Computed values

We ran GGA-PBEsol on AsSZn(010) surface in Pnma (3.7 Å film) and found that its conduction band minimum below the vacuum level is 3.94 eV.
We ran LDA on GeSi4Sn(010) surface in Imm2 (18.0 Å film, hydrogen-capped) and found that its conduction band minimum below the vacuum level is 3.71 eV.
We ran HSE06@PBE on a two-dimensional (2D) nanosheet of As2Se3 in P2_1/c (1 layer) and found that its conduction band minimum below the vacuum level is 3.51 eV.
In the lab, O2Si (amorphous) shows an electron affinity of 0.9 eV (300 K, approximate). We ran HSE06@PBE on rutile-type O2Si(100) surface (19.0 Å film) and found that its conduction band minimum below the vacuum level is 3.37 eV.
We ran PBE+D3(BJ) on ordered Cd0.5Zn0.5Te(11-20) surface in P3m1 (4.5 Å film) and found that its conduction band minimum below the vacuum level is 3.24 eV.
Experiment gives O2Ti (rutile, P42/mnm) an electron affinity of 3.9 eV (approximate). When rutile O2Ti(001) surface (7.4 Å film) is calculated with LDA, the conduction band minimum below the vacuum level is 4.60 eV.
When a two-dimensional (2D) nanosheet of GaInSeTe in R3m (1 layer) is calculated with HSE (remark: doubtful), the conduction band minimum below the vacuum level is 4.11 eV.
We ran HSEsol on a two-dimensional (2D) nanosheet of ordered AlTe0.5Se0.5 (remark: doubtful) and found that its conduction band minimum below the vacuum level is 3.56 eV.
When a two-dimensional (2D) nanosheet of O3PbSe is calculated with GGA-PBEsol, the conduction band minimum below the vacuum level is 2.27 eV.
We ran r²SCAN on a two-dimensional (2D) nanosheet of O2PbSn in P4mm (2 layers) (remark: doubtful) and found that its conduction band minimum below the vacuum level is 4.25 eV.
We ran GGA-PBEsol on the (100) surface of tetragonal SrHfO3 in I4/mcm (5.7 Å film) and found that its conduction band minimum below the vacuum level is 1.76 eV.
When ordered ZnS0.75Se0.25(11-20) surface in P3m1 (7.6 Å film) is calculated with HSE06@PBE, the conduction band minimum below the vacuum level is 3.02 eV.
We ran GGA-PBEsol on zinc-blende MgSe(110) surface (4.2 Å film) and found that its conduction band minimum below the vacuum level is 3.37 eV.
When MgO (Fm-3m) is measured, the electron affinity is 0.85 eV. When rock-salt MgO(110) surface (7.4 Å film) is calculated with LAK, the conduction band minimum below the vacuum level is 2.52 eV.
We ran PBEsol+D3(BJ) on a sheet of InGaSe2 in P3m1 (1 layer) (remark: doubtful) and found that its conduction band minimum below the vacuum level is 4.11 eV.
We ran r²SCAN on a two-dimensional (2D) nanosheet of α-Br3Ti (1 layer) (remark: doubtful: the cells may be in different spin or electronic states, so their differences needn't come from the stated change) and found that its conduction band minimum below the vacuum level is 5.02 eV.
When the (11-20) surface of MgZnO2 in R3m (6.5 Å film) is calculated with r2SCAN+rVV10, the conduction band minimum below the vacuum level is 3.31 eV.
We ran GGA-PBE on Al2As3Ga(010) surface in Imm2 (6.0 Å film) and found that its conduction band minimum below the vacuum level is 4.88 eV.
When chalcopyrite Sb2SnZn(110) surface (9.0 Å film) is calculated with HSE, the conduction band minimum below the vacuum level is 4.29 eV.
Experiment gives O2Zr (phase not stated) an electron affinity of 2.4 eV. When O2Zr(010) surface in Pnma (8.0 Å film) is calculated with BLYP, the conduction band minimum below the vacuum level is 2.54 eV.
We ran GGA-PBE on As3GaIn2(11-20) surface in P3m1 (6.4 Å film) and found that its conduction band minimum below the vacuum level is 4.44 eV.
When ordered Sc0.5In0.5N(110) surface in P4/mmm (11.5 Å film) is calculated with HSE (remark: doubtful: the step to a band edge, which was taken from another method's bands, may not hold here), the conduction band minimum below the vacuum level is 3.52 eV.
We ran r²SCAN on O6TeW(10-10) surface in R-3 (5.9 Å film) and found that its conduction band minimum below the vacuum level is 6.54 eV.
When GaIn2N3(100) surface in I-4m2 (5.2 Å film) is calculated with GGA-PBE, the conduction band minimum below the vacuum level is 4.69 eV.
We ran LDA on AlBSb2(11-20) surface in R3m (4.0 Å film) and found that its conduction band minimum below the vacuum level is 4.20 eV.
We ran HSE06@PBE on BaS3Se(100) surface in P2_1/m (21.7 Å film) and found that its conduction band minimum below the vacuum level is 3.39 eV.
When the (11-20) surface of MgSiN2 in R3m (6.2 Å film) is calculated with GGA-PBEsol, the conduction band minimum below the vacuum level is 3.26 eV.
When the (010) surface of BAlN2 in Pmn21 (10.1 Å film) is calculated with LDA, the conduction band minimum below the vacuum level is 4.77 eV.
When the (100) surface of GeSe2 in Fdd2 (12.7 Å film) is calculated with revTPSS, the conduction band minimum below the vacuum level is 4.22 eV.
When ordered Cd0.5Zn0.5S(11-20) surface in P3m1 (7.9 Å film) is calculated with PBE+D3(BJ), the conduction band minimum below the vacuum level is 3.88 eV.
We ran optB86b-vdW on a two-dimensional (2D) nanosheet of 1T-HfS2 in P-3m1 (2 layers) and found that its conduction band minimum below the vacuum level is 5.32 eV.
In experiments on GaSe (phase not stated), the electron affinity is 3.35 eV. When a two-dimensional (2D) nanosheet of gamma-GaSe (2 layers) is calculated with PBE+D3(BJ), the conduction band minimum below the vacuum level is 3.98 eV.